| Compound | Space group | Case | Method | Remark | Result |
|---|---|---|---|---|---|
| Cu(iPr-amd) adsorbed on Al-terminated θ-CuAl2(001) precovered with 0.5 iPr-amd per nm² | - | 1.83 nm² cell, iPr-amd: N,N'-diisopropylacetamidinate | rev-vdW-DF2 | this method missed its lab check on clean surfaces | adsorption energy (negative if bound) -4.28 eV; change in adsorption energy from the clean surface (positive if weaker) 0.04 eV |
| gallium nitride | - | Si_{Ga}–Mn_{Ga}, charge +1, spin 2, about Cs symmetry, nucleus: Ga with 4 N at 1.94 to 1.95 Å, 3.2 Å from the atom with the most spin, mean of 2 alike | hybrid DFT (HSE06) | - | net spin on the atom (in its Voronoi cell) 0.010 electrons; net s spin on the atom (in its PAW sphere) 0.004 electrons; net p spin on the atom (in its PAW sphere) 0.007 electrons; net d spin on the atom (in its PAW sphere) 0.001 electrons |
| InP(110) slab, initially bare, with Br surface coverage of 12.2 atoms per square nanometre | - | removal of one surface atom as InBr3(g), 1.47 nm² supercell | rev-vdW-DF2//r²SCAN+rVV10 | not checked against measurements; a rebuilt layer, which a real surface needn't reach; an upper bound | removal energy (at the easiest site found, with any ligands taken from the surface) 1.49 eV |
| reaction Ni(EtCp)2* → Ni(cyclo[C(CHCH3)CHCHCHCH])(EtCp)* + H* on Ni/Si-terminated NiSi(111) precovered with 3.9 CH3 per nm² | - | supercell area of 1.54 nm² | RPBE//rev-vdW-DF2 | the reactant is unbound in this method, so this means little | activation barrier from the adsorbed reactant 0.85 eV |
| Mn diffusion along the Σ9 (111)/(-1-15)[1-10] asymmetric tilt grain boundary in fcc Cu | - | - | DFT (PBEsol) | the same calculation in r2SCAN missed its lab check; metastable, as the host can rebuild around the defect; may depend on the cell's width | migration barrier of the Mn interstitial or interstitialcy (along [1-10]) 0.90 eV; migration barrier of the Mn interstitial or interstitialcy (along [11-2]) 2.04 eV |
| amorphous InZnO_x (In/Zn = 1/1) | - | O atom (bonded to 1 In and 3 Zn; 2.88 Å from the defect) at an O vacancy holding two H (charge 0; as two H on metals; the missing O was bonded to 3 In; nearest metals In at 1.9 Å, In at 2.3 Å, In at 2.4 Å, Zn at 3.2 Å and Zn at 3.3 Å) | LAK on r²SCAN geometries | such values missed their lab check; a learned potential made the glass; includes a lasting rearrangement of the glass | quadrupole coupling C_Q of ¹⁷O 1.26 MHz |
| zinc-blende GaP | F-43m | P on Ga's site, net spin 0 μB at charge +2 and 1 μB at charge +1 | HISS | such values missed their lab check | vertical emission energy if radiative (electron capture at charge +2) 0.84 eV; vertical photoionization energy (electron release from charge +1) 1.92 eV; vertical emission energy if radiative (hole capture at charge +1) 0.62 eV; vertical photoionization energy (hole release from charge +2) 1.70 eV |
| the aqueous cleavage of the Si-Si bond of SiH2-SiH2 in the ring SiH2(SiH2)5 (a cluster model of amorphous silicon) by HF2⁻ | - | 3 further explicit waters, etchant at 1 mol/L, associative path | ωB97M-V/SMD//B3LYP-D4 | this method missed its lab check; no saddle was found, so a constrained structure stands in for it | Gibbs energy of the second transition state relative to the separated reactants (Si-Si breaks, 25 °C) 86.9 kJ/mol |